Calculated properties

Crystal, Space group, System, Theory, Result
ZrMoZn4, F-43m, "biaxial ε_∥ = +1%, (111) plane", DFT-HSE06, "density of states within about 0.2 eV of the Fermi level 0.343 states/eV per atom; energy relative to the unstrained cell 2.591 meV/atom; mean in-plane stress, positive in tension 2.675 GPa"
RuRh2Pd, P4/mmm, -, HSE12s, density of states within about 0.2 eV of the Fermi level 0.837 states/eV per atom; mean Fermi velocity 5.923 10⁵ m/s